Calculations on the (111) surface of L12 ScAl3 (Pm-3m) (14.1 Å film) with PBEsol yield a mean NN distance of 2.847 Å, a film thickness (nucleus to nucleus) of 12.06 Å and a minimum interatomic distance of 2.827 Å.
Calculations on the (100) face of NiPdGe₂ (Pmn2₁, #31) (5.3 Å thick) with PBE yield a mean NN distance of 2.386 Å, a film thickness (nucleus to nucleus) of 3.562 Å and a minimum interatomic distance of 2.332 Å.
Calculations on the (010) face of hafnium titanate (HfTiO₄) (P2₁/c, #14) (9.5 Å thick) with PBE yield a mean NN distance of 1.899 Å, a film thickness (nucleus to nucleus) of 9.150 Å and a minimum interatomic distance of 1.815 Å.
Calculations on an ultrathin sheet of WTiMo₂Te₈ (Pm, #6) (1-layer) with PBE+D3(BJ) yield a mean NN distance of 2.735 Å, a thickness between the outermost atoms of 10.70 Å, a lattice parameter a of 3.424 Å and a b of 6.404 Å.
Calculations on the (110) face of MgZnO₂ (P4/mmm, #123) (4.3 Å thick) with PBE yield a mean NN distance of 2.127 Å, a film thickness (nucleus to nucleus) of 2.273 Å and a minimum interatomic distance of 2.110 Å.
With PBEsol, we obtain for the (101̄0) face of RhPt (R3̄m, #166) (3.9 Å thick) a mean NN distance of 2.624 Å, a film thickness (nucleus to nucleus) of 2.830 Å and a minimum interatomic distance of 2.556 Å.
Calculations on the (0001) face of α-quartz germanium(IV) oxide (P3₁21, #152) (9.4 Å thick) with LDA (remark: doubtful) yield a mean NN distance of 1.736 Å and a minimum interatomic distance of 1.715 Å.
Calculations on the (112̄0) face of HgZnTe₂ (R3m, #160) (6.7 Å thick) with PBEsol yield a mean NN distance of 2.643 Å, a film thickness (nucleus to nucleus) of 5.008 Å and a minimum interatomic distance of 2.584 Å.
Calculations on a sheet of GeSb2Se2Te2 (R3m) (1 layer) with rev-vdW-DF2 yield a mean NN distance of 2.895 Å, a thickness between the outermost atoms of 10.79 Å and a lattice parameter a of 4.116 Å.
With PBEsol, we obtain for the (112̄0) face of millerite (nickel sulphide) (14.1 Å thick) a mean NN distance of 2.192 Å, a film thickness (nucleus to nucleus) of 12.75 Å and a minimum interatomic distance of 2.162 Å.
Calculations on a (112̄0)-oriented slab of MgZn₄S₅ (~8 Å thick, indexed on the ordered crystal's axes, outermost S replaced by Te) with PBE yield a mean NN distance of 2.399 Å, a thickness between the outermost atoms of 7.416 Å and a distance from a substituent to the closest unsubstituted atom of the slab of 2.563 Å.
Calculations on the (010) surface of TiGeSi (Imm2) (7.0 Å film) with PBE yield a mean NN distance of 2.655 Å, a film thickness (nucleus to nucleus) of 5.419 Å and a minimum interatomic distance of 2.610 Å.